Simulation summary

| compound | system | functional | remark | result |
|---|---|---|---|---|
| a-SiOCN containing 11 at.% H (Si40O40N18C10H14 cell) | reaction Si-C + H2S → Si-SH + H-C of one molecule with one Si-C bond, reacting bond 1.98 Å, picked for a low TS and a low product, attacked Si CN = 2 O + 1 N + 1 C, leaving C CN = 2 H + 2 Si, angles to the bond 97°/109°/140° | r2SCAN+rVV10 | this method missed its lab check on reaction energies; the glass is a bond-switching model; includes a lasting rearrangement of the glass | G(products) − G(reactants) at 25 °C with each gas at 1 bar -1.86 eV; G(products) − G(reactants) at 400 °C with each gas at 1 bar -1.28 eV; G(products) − G(reactants) at 900 °C with each gas at 1 bar -0.54 eV |
| amorphous Ta3N5 | reaction Ta-N + H2 → Ta-H + H-N of one molecule with one Ta-N bond, at one 2.2 Å bond picked for a low transition state, with the attacked Ta bonded to 6 N, and the leaving N to 4 Ta at angles of 96°, 98° and 160° to the bond | r2SCAN+rVV10 | this method missed its lab check on reaction energies; a learned potential made the glass; other bonds change too; the search is unsure in glasses with a metal; the attacked bond doesn't fully break | G(products) − G(reactants) at 25 °C with each gas at 1 bar 0.49 eV; G(products) − G(reactants) at 400 °C with each gas at 1 bar 1.00 eV; G(products) − G(reactants) at 900 °C with each gas at 1 bar 1.70 eV |
| La2O3 (amorphous) | reaction La-O + HCl → La-Cl + H-O of one molecule with one La-O bond, single 2.33 Å bond picked for low TS energy, attacked La 5-fold coordinated by O, leaving O 3-fold coordinated by La with its other bonds at 104° and 141° to this one | r2SCAN+rVV10 | this method missed its lab check on reaction energies; a learned potential made the glass; other bonds change too; the search is unsure in glasses with a metal; the molecule falls apart with no barrier; the attacked bond doesn't fully break | G(products) − G(reactants) at 25 °C with each gas at 1 bar -2.31 eV; G(products) − G(reactants) at 400 °C with each gas at 1 bar -1.71 eV; G(products) − G(reactants) at 900 °C with each gas at 1 bar -0.95 eV |
| GeO2 (amorphous) | reaction Ge-O + CH3OH → Ge-OCH3 + H-O of one molecule with one Ge-O bond, attack at the Ge of one GeO4 unit, 1.74 Å bond taken as typical, leaving O shared by 2 Ge with a bridging angle of 126° | r2SCAN+rVV10 | this method missed its lab check on reaction energies; a learned potential made the glass | G(products) − G(reactants) at 25 °C with each gas at 1 bar 0.97 eV; G(products) − G(reactants) at 400 °C with each gas at 1 bar 1.70 eV; G(products) − G(reactants) at 900 °C with each gas at 1 bar 2.61 eV |
| amorphous Si30B8O72 (borosilicate glass, 4 B : 15 Si) | reaction Si-O + NH3 → Si-NH2 + H-O of one molecule with one Si-O bond, local geometry of one 1.62 Å bond selected for an energetically low transition state: target Si linked to 4 O, outgoing O to 1 B and 1 Si at 126° relative to the reacting bond | r2SCAN+rVV10 | this method missed its lab check on reaction energies; the glass is a bond-switching model; other bonds change too | G(products) − G(reactants) at 25 °C with each gas at 1 bar 0.86 eV; G(products) − G(reactants) at 400 °C with each gas at 1 bar 1.48 eV; G(products) − G(reactants) at 900 °C with each gas at 1 bar 2.27 eV |
| organosilicate glass (SiCOH) with one methyl group to each Si (modelled as Si22C22O33H66) | reaction Si-CH3 + CH3OH → Si-OCH3 + CH4 of one molecule with one Si-CH3 bond, at one 1.85 Å bond picked for a low transition state, with the attacked Si bonded to 2 O and 2 C, and the leaving C to 3 H and 1 Si at angles of 111°, 111° and 112° to the bond | r2SCAN+rVV10 | this method missed its lab check on reaction energies; the glass is a bond-switching model | ΔG of reaction with the byproduct outgassed at 25 °C, 1 bar per gas -1.22 eV; ΔG of reaction with the byproduct outgassed at 400 °C, 1 bar per gas -1.13 eV; ΔG of reaction with the byproduct outgassed at 900 °C, 1 bar per gas -1.01 eV |
| LaAlO3 (amorphous) | reaction La-O + HBr → La-Br + H-O of one molecule with one La-O bond, 2.32 Å bond (low-product choice), La attacked with 6 O neighbours, leaving O with 4 La neighbours at 108°, 112° and 126° to the bond | r2SCAN+rVV10 | this method missed its lab check on reaction energies; a learned potential made the glass; other bonds change too; the search is unsure in glasses with a metal; the molecule falls apart with no barrier; the attacked bond doesn't fully break | G(products) − G(reactants) at 25 °C with each gas at 1 bar -0.68 eV; G(products) − G(reactants) at 400 °C with each gas at 1 bar -0.08 eV; G(products) − G(reactants) at 900 °C with each gas at 1 bar 0.68 eV |
| GeS2 (amorphous) | reaction Ge-S + NH3 → Ge-NH2 + H-S of one molecule with one Ge-S bond, attack at the Ge of one GeS4 unit, 2.21 Å bond taken as typical, leaving S shared by 2 Ge with a bridging angle of 99° | r2SCAN+rVV10 | this method missed its lab check on reaction energies; a learned potential made the glass | G(products) − G(reactants) at 25 °C with each gas at 1 bar 0.93 eV; G(products) − G(reactants) at 400 °C with each gas at 1 bar 1.47 eV; G(products) − G(reactants) at 900 °C with each gas at 1 bar 2.14 eV |